{"formula": "WMoS2Se2", "sg": "Pm, monoclinic", "case": "+3% isotropic strain within the (001) plane", "xc": "DFT-LDA", "me* [m_0]": 0.43}
{"formula": "K2AgBi", "sg": "Cmcm, orthorhombic", "case": "ε = +1.5% along [100], all other strain components zero", "xc": "GGA-PBE", "me* [m_0]": 0.16}
{"formula": "TaSbO5", "sg": "I4mm, tetragonal", "xc": "GGA-PBEsol", "me* [m_0]": 0.93}
{"formula": "high quartz (SiO2)", "xc": "AM05", "me* [m_0]": 0.53, "experimental value": "SiO2 (amorphous): electron mass 0.5 m_e (film, tunnelling effective mass, thermally grown thin oxide, Fowler-Nordheim tunnelling)"}
{"formula": "K2TaNbO6", "sg": "Pmm2", "case": "+2.4% shear strain between [001] and [100]", "xc": "GGA-PBE", "remark": "doubtful: the cells may differ in a second way, such as a distortion that only some of them made, so their differences needn't come from the stated change", "me* [m_0]": 0.47}
{"formula": "zincblende SiGe", "xc": "DFT-LDA", "remark": "doubtful: the k-points may have missed a band edge, or a crossing of bands", "me* [m_0]": 0.27}
{"formula": "rocksalt AgCl", "xc": "PBEsol+D3(BJ)", "me* [m_0]": 0.25, "experimental value": "electron mass 0.431 m_e (polaron mass, low temperature, cyclotron resonance)"}
{"formula": "SnS2", "case": "sheet", "xc": "r2SCAN meta-GGA", "me* [m_0]": 0.40}
{"formula": "MgSnO2", "sg": "P4mm, tetragonal", "xc": "DFT-LDA", "me* [m_0]": 0.57}
{"formula": "Li2TaNbO6", "sg": "P4/mmm, tetragonal", "xc": "mBJ", "remark": "doubtful", "me* [m_0]": 0.52}
{"formula": "Li3Bi", "sg": "P63/mmc, hexagonal", "xc": "GLLB-SC", "me* [m_0]": 0.30}
{"formula": "Sn7ZnO8", "sg": "Cm, monoclinic", "case": "uniaxial [100] strain of -2%", "xc": "rev-vdW-DF2", "me* [m_0]": 0.46}
{"formula": "PbCdF4", "sg": "P4/mmm, tetragonal", "case": "ε = +3% along [110], all other strain components zero", "xc": "GLLB-SC", "me* [m_0]": 0.61}
{"formula": "HfWO5", "sg": "Pm, monoclinic", "xc": "GGA-PBEsol", "me* [m_0]": 0.62}
{"formula": "beta-Si3N4", "sg": "P63/m", "xc": "PBE+D3", "me* [m_0]": 0.49, "experimental value": "Si3N4 (amorphous): electron mass 0.5 m_e (film, approximate value)"}
{"formula": "InBN2", "sg": "P3m1, trigonal", "xc": "DFT-LDA", "me* [m_0]": 0.21}